DFT results

formula; space group; method; result
AuNi2Ba8; C2/m; DFT-r2SCAN; "electrons per atom (filled shells, Ba 5p) 6.0; band centre from the Fermi level (filled shells, Ba 5p) -14.46 eV; electrons per atom (filled shells, Ni 3d) 9.2; band centre from the Fermi level (filled shells, Ni 3d) -1.40 eV; electrons per atom (filled shells, Au 5d) 9.8; band centre from the Fermi level (filled shells, Au 5d) -4.79 eV"
Mn4AgLa3O12; P2; r2SCAN+U; "electrons per atom (filled shells, Mn 3d) 4.8; band centre from the Fermi level (filled shells, Mn 3d) -4.49 eV; electrons per atom (filled shells, O 2p) 4.9; band centre from the Fermi level (filled shells, O 2p) -3.60 eV"
ordered Mo3Ga0.5Al0.5; Pm-3; DFT-r2SCAN; "electrons per atom (filled shells, Al 3p) 2.2; band centre from the Fermi level (filled shells, Al 3p) -3.30 eV"
Pb2SiS4; P21/c; DFT-r2SCAN; "electrons per atom (filled shells, Pb 6s) 1.9; band centre from the valence band top (filled shells, Pb 6s) -6.68 eV; electrons per atom (filled shells, Pb 6p) 1.4; electrons per atom (filled shells, Si 3p) 2.2; electrons per atom (filled shells, S 3p) 4.7; band centre from the valence band top (filled shells, S 3p) -2.02 eV"
SnK2Cl2F4; I4/mmm; DFT-r2SCAN; "electrons per atom (filled shells, Cl 3p) 5.5; band centre from the valence band top (filled shells, Cl 3p) -0.40 eV; electrons per atom (filled shells, F 2p) 5.7; band centre from the valence band top (filled shells, F 2p) -2.00 eV"
InCu2Er2; P4/mbm; DFT-r2SCAN; "electrons per atom (filled shells, In 5p) 2.5; band centre from the Fermi level (filled shells, In 5p) -2.25 eV"
Cs2ZnSiO4; Cmc21; DFT-r2SCAN; "electrons per atom (filled shells, O 2p) 5.3; band centre from the valence band top (filled shells, O 2p) -2.05 eV"
C4H6N2O4; P-1; r2SCAN+rVV10; "electrons per atom (filled shells, N 2p) 4.0; band centre from the valence band top (filled shells, N 2p) -5.13 eV"
Ni8SiP2; Immm; DFT-r2SCAN; "electrons per atom (filled shells, Ni 3d) 8.9; band centre from the Fermi level (filled shells, Ni 3d) -2.35 eV; electrons per atom (filled shells, Si 3p) 3.1; band centre from the Fermi level (filled shells, Si 3p) -5.12 eV; electrons per atom (filled shells, P 3p) 3.8; band centre from the Fermi level (filled shells, P 3p) -6.06 eV"
RaHg5; P6/mmm; DFT-r2SCAN; "electrons per atom (filled shells, Hg 5d) 10; band centre from the Fermi level (filled shells, Hg 5d) -7.52 eV"
VSc2C2; C2/c; DFT-r2SCAN; "electrons per atom (filled shells, Sc 3d) 1.8; electrons per atom (filled shells, V 3d) 3.7; band centre from the Fermi level (filled shells, V 3d) -2.55 eV; electrons per atom (filled shells, C 2p) 3.4; band centre from the Fermi level (filled shells, C 2p) -3.06 eV"
C20H15NO3; P-1; r2SCAN+rVV10; "electrons per atom (filled shells, C 2p) 2.8; band centre from the valence band top (filled shells, C 2p) -5.13 eV; electrons per atom (filled shells, H 1s) 0.7; band centre from the valence band top (filled shells, H 1s) -6.25 eV; electrons per atom (filled shells, O 2p) 4.6; band centre from the valence band top (filled shells, O 2p) -4.73 eV"